According to r2SCAN+rVV10, the band of the scissor of CH2 bonded to C and three Ru (one mode per cell) at the reacting site before the step Et* + H* → C2H6 (earlier: C2H6 dissociates at a bond to H) on pristine Ru(0001) slab (A_cell = 1.0 nm²) (remark: not checked against measurements) has an I_IR per cell (E ⊥ surface) of 0.1 km/mol. At the rev-vdW-DF2 level, the band of the antisymmetric Ge-H stretch of GeH3 bonded to Si (one mode per cell) at the reacting site after the step GeH4(g) → GeH3* + H* (at the two atoms of one dimer (bare Si and bare Si)) on clean Si0.25Ge0.75(001)-2×1 (A_cell = 2.5 nm²) (remark: not checked against measurements; the product may have lower forms) shows an I_IR per cell (E ⊥ surface) of 0.1 km/mol. According to rev-vdW-DF2, the band of the twist of SiH2 bonded to two O (one mode per cell) at the reacting site after the step O-SiH3* + H2O → O-SiH2(OH)* + H2 (earlier: SiH3(NiPr2) binds at O-H and loses NiPr2 as HNiPr2) on α-cristobalite SiO2(101) with a single-silanol density of 4.9 nm⁻² (A_cell = 1.6 nm²) (remark: not checked against measurements; the product may have lower forms) has an I_IR per cell (E ⊥ surface) of 3.0 km/mol. According to DFT (PBEsol), the band of the rock of SiH2 bonded to Ge and Si (mixed with the rock of SiH3 bonded to Si; one mode per cell) at the reacting site after the step Si2H6(g) → Si2H5* + H* (at neighbouring atoms of two dimers in one row (bare Ge and bare Ge)) on clean Ge(001)-2×1 (2.6 nm² cell) (remark: not checked against measurements; the product may have lower forms) has an I_IR per cell (E ⊥ surface) of 0.1 km/mol. According to r2SCAN+rVV10, the band of the bend of H bonded to two Si (one mode per cell) at the reacting site after the step SiH3* → SiH* + H2(g) (at two bonded surface atoms (Ge-SiH3 and Ge-H)) on (110)-oriented silicon with hydrogen surface termination outside the reaction site (A_cell = 1.3 nm²) (remark: not checked against measurements; this method's intensities are noisy on Si and Ge, and weak ones by twofold or more; the product may have lower forms) has an I_IR per cell (E ⊥ surface) of 1.8 km/mol. At the DFT (PBEsol) level, the band of the rock of GeH3 bonded to Si (mixed with the motion of the slab's own bonds; 2 modes per cell) at the reacting site after the step GeH4(g) → GeH3* + H* (at the two atoms of one dimer (bare Si and bare Si)) on clean Si0.75Ge0.25(001)-2×1 (A_cell = 2.4 nm²) (remark: not checked against measurements; the product may have lower forms) shows an I_IR per cell (E ⊥ surface) of 1.1 km/mol. According to DFT (PBEsol), the band of the O-H stretch of OH bonded to two Al and Hf (one mode per cell) at the reacting site after the step O-H* + Hf(OMe)4 → O-Hf(OMe)3* + MeOH on hydroxylated α-Al2O3(0001) (15.3 bridging OH/nm²) (A_cell = 1.4 nm²) (remark: not checked against measurements; the product may have lower forms; rough, from few k-points) has an IR band intensity per simulation cell (sum over both field directions parallel to the surface) of 87 km/mol. According to DFT (PBEsol), the band of the rock of SiH3 bonded to Si (mixed with the motion of the slab's own bonds; 4 modes per cell) at the reacting site after the step Si2H6(g) → SiH3* + SiH3* (at the two atoms of one dimer (bare Si and bare Si)) on otherwise H-covered Si0.5Ge0.5(001)-2×1 (2.5 nm² cell) (remark: not checked against measurements; the product may have lower forms; rough, from few k-points) has an IR band intensity per simulation cell (sum over both field directions parallel to the surface) of 63 km/mol. According to DFT (PBEsol), the band of the Si-C stretch of CH bonded to C and Si (mixed with the motion of the slab's own bonds; 2 modes per cell) at the reacting site after the step C2H2(g) → C2H2* (at the two atoms of one dimer (bare Si and bare Si)) on otherwise H-covered 3C-SiC(001)-2×1 (A_cell = 1.5 nm²) (remark: not checked against measurements; the product may have lower forms; less sure, as it couples to atoms that were held; rough, from few k-points) has an IR band intensity per simulation cell (sum over both field directions parallel to the surface) of 2.1 km/mol. At the DFT (PBEsol) level, the band of the rock of CH3 bonded to Si (the higher in wavenumber of 2 such; 3 modes per cell) at the reacting site after the step O-H* + SiMe2(NMe2)2 → O-SiMe2(NMe2)* + HNMe2 on hydroxylated (-111) face of monoclinic-phase HfO2 with singly coordinated OH at 2.3 nm⁻² and bridging OH at 2.3 nm⁻² (A_cell = 1.3 nm²) (remark: not checked against measurements; the product may have lower forms) shows an I_IR per cell (E ⊥ surface) of 42 km/mol. According to r2SCAN+rVV10, the band of the umbrella of NH3 bonded to Ga (3 modes per cell) on GaN(0001), with NH2 on three in four of the top Ga atoms and NH3 on the rest (1.0 nm² cell) (remark: not checked against measurements; the slab has an unscreened polarization field) has an I_IR per cell (E ⊥ surface) of 110 km/mol. According to DFT (PBEsol), the band of the rock of NH2 bonded to Si (3 modes per cell) at the reacting site after the step N-H* + Hf(MeCp)2Me(OMe) → N-Hf(MeCp)2(OMe)* + CH4 on β-Si3N4(0001) with 6.0 NH2 and 6.0 NH per nm² (1.5 nm² cell) (remark: not checked against measurements; the product may have lower forms) has an I_IR per cell (E ⊥ surface) of 10 km/mol.